Formula & System & Functional & Remark & Result \\
\hline
(1 1 10)[1-10] symmetric tilt GB in C11b-structure MoSi2 & - & r²SCAN & not checked against measurements & grain boundary energy (γ_gb) 2.257 J/m^2; excess volume per unit area 0.29 Å \\
GaN (P63mc) with Te on 1.39% of the N sites (6.1×10²⁰ cm⁻³) & periodic array of neutral dopants, at the undoped r2SCAN lattice, no spin-orbit coupling & LAK on r²SCAN geometries & not checked against measurements & Fermi energy above the conduction band edge for jellium doping of the pure host to the same electron density 0.931 eV \\
α-cristobalite SiO2(101) with 4.9 single silanols per nm² & etch step (*O)2SnF2 + HF(g) → (*O)SnF3···*OH (HF adding across the Sn-O back bond; once the site has reacted with 1 HF; Sn in place of the reacting Si atom; the site also has a dative bond to *OH), 1.63 nm² cell & r²SCAN+rVV10 & this method missed its lab check on barriers & ΔE‡ relative to the adsorbed reactants 0.22 eV; E(TS) − E(separated reactants) -0.44 eV; backward barrier 0.37 eV \\
rutile-structured TiO2 with 4 fluorine substituted for oxygen and 1 missing titanium atom per 8 formula units & lowest-energy config. found, stress = 0, SG C2/m, ideal rutile axes a ≤ b & LDA & the same calculation in r2SCAN+rVV10 missed its lab check; undoped rutile TiO2 comes out much too soft & wavenumber of the soft transverse optical phonon polarised along a 84 cm-1; polar soft-mode frequency ω_SM along b 84 cm-1; soft-mode frequency along the c axis 84 cm-1; ratio of the soft-mode dielectric strength to the ionic permittivity along a 0.28; soft-mode share of the b-axis lattice permittivity 0.28; fraction of the c-axis ionic permittivity due to the soft mode 0.11 \\